{"formula": "AcTaO4", "sg": "I4_1/a", "xc": "r2SCAN meta-GGA", "crystallographic density Dx [g/cm3]": 8.54, "decomposition energy (negative if stable) [meV/atom]": 25, "atomisation energy per atom [eV atom⁻¹]": 7.31}
{"formula": "Mg7Zn2As2Te6", "sg": "P-3m1", "case": "neutral Te vacancy defect", "xc": "r²SCAN+rVV10", "total magnetic moment difference (cell with one vacancy minus perfect cell) [μB]": 0.00}
{"formula": "Sc7W3O20", "sg": "P2/c", "xc": "r²SCAN+U", "remark": "the magnetic order is undecided", "highest magnetic moment on any atom [μB]": 0.45, "magnetization [T]": 0.03, "magnetic energy difference ΔE = E_other − EFM (lowest-energy other order) [meV per magnetic atom]": 0.0}
{"formula": "Mo2GeCAs", "sg": "P3m1", "xc": "r2SCAN meta-GGA", "E_f [eV atom⁻¹]": 0.04}
{"formula": "(12-32)-oriented Pb2(BF4)F3 surface", "sg": "R-3m", "xc": "r²SCAN+rVV10", "remark": "perhaps lowered by a distortion", "surface energy [J/m2]": 0.13}
{"formula": "Cd3Be12PoTe14", "sg": "Imm2", "xc": "r²SCAN+rVV10", "cell volume per atom [Å3/atom]": 24.6}
{"formula": "Mg3Hf3Ni15Si7", "sg": "R3m", "xc": "r2SCAN meta-GGA", "shear modulus G [GPa]": 92, "Young modulus [GPa]": 233}
{"formula": "CuAlSi2TeS5", "sg": "P2", "xc": "r2SCAN meta-GGA", "E_f [eV atom⁻¹]": -0.68}
{"formula": "half-Heusler VCoSb", "xc": "r2SCAN meta-GGA", "highest magnetic moment on any atom [μB]": 1.56, "magnetization [T]": 0.24, "absolute spin polarisation at the Fermi level [%]": 100, "observed": "saturation moment per atom = 0.06 μB (C1_b half-Heusler)"}
{"formula": "BaSnS2", "sg": "P2_1/c", "xc": "r2SCAN meta-GGA", "E_f [eV atom⁻¹]": -1.51}
{"formula": "Hf3TiC2N2", "sg": "R-3m", "xc": "r2SCAN meta-GGA", "incompressibility [GPa]": 258}
{"formula": "BaLaAlSnO6", "sg": "F-43m", "xc": "a calculation of effective masses (r²SCAN on HSE06's structure, without spin-orbit coupling)", "m*_DOS,e [m_0]": 47.67, "hole density-of-states effective mass [m_0]": 6.24, "direction-averaged hole mass [m_0]": 1.78, "smallest vertical gap to the next band up among states near the conduction band edge [eV]": 0.00, "splitting between the spin-up and spin-down conduction band minima [eV]": 0.00, "vertical energy gap from the conduction band edge to the next band up [eV]": 0.14}
{"formula": "TiNbTc", "sg": "I4mm", "xc": "r2SCAN meta-GGA", "E_f [eV atom⁻¹]": -0.38}
{"formula": "LiZnTlGeP4", "sg": "I-4", "xc": "r2SCAN meta-GGA", "cell volume per atom [Å3/atom]": 23.1}
{"formula": "Sr2Ag(BO3)2", "sg": "C2/m", "xc": "r2SCAN meta-GGA", "net magnetization [μB per atom]": 0.00}
{"formula": "Rb2Ge2S5", "sg": "C2/c", "xc": "r²SCAN+rVV10", "shear modulus G [GPa]": 8, "Young modulus [GPa]": 20}
{"formula": "K2Ba5F12", "sg": "R-3m", "xc": "HSE06 hybrid DFT", "computed smallest valence-to-conduction band separation at the same k-point [eV]": 7.73}
{"formula": "Na2ZnSiSe3S", "sg": "P1", "xc": "HSE06 hybrid DFT", "computed electronic band gap [eV]": 3.51}
{"formula": "LaCoSb2", "sg": "P4/nmm", "xc": "r2SCAN meta-GGA", "cell volume per atom [Å3/atom]": 24.8}
{"formula": "Li3SiS", "sg": "R-3m", "xc": "r²SCANh", "cell volume per atom [Å3/atom]": 16.0}
{"formula": "CaY4Pt3", "sg": "I4/mcm", "xc": "r2SCAN meta-GGA", "crystallographic density Dx [g/cm3]": 8.38, "decomposition energy (negative if stable) [meV/atom]": 42, "atomisation energy per atom [eV atom⁻¹]": 5.47, "Fermi-level density of states [per eV per atom]": 0.58}
{"formula": "Y8O10(O2)F2", "sg": "P-1", "xc": "HSE06 hybrid DFT", "computed electronic band gap [eV]": 5.15}
{"formula": "BeCdSn2P4", "sg": "I-4", "xc": "HSE06 hybrid DFT", "computed electronic band gap [eV]": 1.61}
{"formula": "Sc2Ta3Hg2C4", "sg": "P-3m1", "xc": "r2SCAN meta-GGA", "crystallographic density Dx [g/cm3]": 11.51, "decomposition energy (negative if stable) [meV/atom]": 12, "atomisation energy per atom [eV atom⁻¹]": 6.43, "Fermi-level density of states [per eV per atom]": 0.50}